{"compound": "β-quartz GeO2", "method": "revPBE", "remark": "doubtful: it includes the strain energy of another functional's geometry", "formation energy per atom [eV per atom]": -1.19, "measured": "GeO2 (quartz form, P3121): formation enthalpy -540.1 kJ/mol (298 K)"}
{"compound": "Hf3S5Te", "space_group": "R3", "system": "2D slab, 1 ML", "method": "SevenNet-l3i5 (machine-learned potential)", "remark": "doubtful: it includes the strain energy of another functional's geometry", "formation energy per atom [eV per atom]": -1.47}
{"compound": "ScGaO3", "space_group": "Cm", "method": "RPBE", "remark": "doubtful: it includes the strain energy of another functional's geometry", "formation energy per atom [eV per atom]": -2.39}
{"compound": "Cs2HI", "space_group": "P4/mbm", "method": "PET-MAD-S 1.6+D3(BJ) (machine-learned potential)", "formation energy per atom [eV per atom]": -1.09}